formula; symmetry; case; functional; remark; result
sodium strontium ruthenium oxide NaSrRu2O6; No. 26; neutral Sr(Na), 40-atom cell; HSE12; -; "net spin moment of the cell 19 μB; largest spin moment on one atom 1.547 μB"
YIn2SnSe4; P2/m; Sb substituting for Sn, 1 in 4; HISS; -; density of states within about 0.4 eV of the Fermi level 0.177 states/eV per atom
As1 Cu2 La2 P1; No. 12; -; r2SCAN meta-GGA; -; "density of states within about 0.4 eV of the Fermi level 0.580 states/eV per atom; energy of mixing from LaCuP and LaCuAs in the P63/mmc structure 1.162 meV/atom"
niobium gold selenide NbAuSe2; No. 194; (11-20) face, 8.5 Å film; HSE06 hybrid DFT; doubtful: it includes the strain energy of another functional's geometry; surface energy 1.0 J/m2
titanium tantalum carbide Ti2Ta2C3; No. 2; -; HSE06 hybrid DFT; -; density of states within about 0.4 eV of the Fermi level 0.258 states/eV per atom
tungsten molybdenum germanide WMoGe2; No. 187; (11-20) face, 11.1 Å film; optB88-vdW; -; density of states within about 0.2 eV of the Fermi level 0.438 states/eV per atom
FePdNi4; C2/m; (110) surface, 9.6 Å film; r2SCAN meta-GGA; -; work function 4.5 eV
intermetallic Mg3Zn9Al2; No. 71; -; HSE06 hybrid DFT; -; computed band gap 0.0 eV
Mo3 Se6 Te2 V1; No. 8; -; r2SCAN+rVV10; -; density of states within about 0.4 eV of the Fermi level 0.440 states/eV per atom
S2 Se1 Sr6 Te3; No. 5; -; BLYP; doubtful: it includes the strain energy of another functional's geometry; formation energy -2.0 eV/atom
Li12As2BiP; Imm2; -; DFT (PBEsol); -; mean distance from P to its 11 nearest neighbours 2.674 Å
intermetallic Fe5Zn; No. 65; (010) face, 17.8 Å film; DFT (PBEsol); -; magnetic moment 1.9 μB/atom
titanium platinum nickel silicide Ti3Pt2NiSi3; No. 156; neutral V(Pt) (site 2 of 2), 36-atom cell; HISS; -; "computed widest gap near the Fermi level 0.887 eV; computed gap between filled and empty levels 0.887 eV"
D024 TiPt3; -; Cd(Pt) (site 2 of 2), 2.78% Cd; r2SCAN meta-GGA; -; density of states within about 0.4 eV of the Fermi level 0.541 states/eV per atom
manganese carbonate; No. 13; neutral V(C), 40-atom cell; LC-ωPBE; not the ground state; "net spin moment of the cell 36 μB; largest spin moment on one atom 4.627 μB"
vanadium arsenide V5As3; No. 15; P(As) (next to 2 As and 8 V), 1 in 12; DFT (PBEsol); -; density of states within about 0.4 eV of the Fermi level 0.774 states/eV per atom